First-principles data

With HSE06 ΔSCF on r²SCAN+rVV10 geometries, we obtain for a surface Hf atom (bonded to 6 O, and to I of the adsorbate; 1.9 Å below the adsorbate-free surface's top heavy atom; one of 2 alike) beside the adsorbed product of the step O-H* + HfI4 → O-HfI3* + HI on hydroxylated monoclinic HfO2(-111), with 2.3 terminal OH and 2.3 bridging OH per nm² (coverage 0.76 per nm²) (remark: its lab check passed, but had no case like this; the product may have lower forms; less sure for a transition metal in a compound) a Hf 4f7/2 relative binding energy (substrate line set to zero) of 0.05 eV.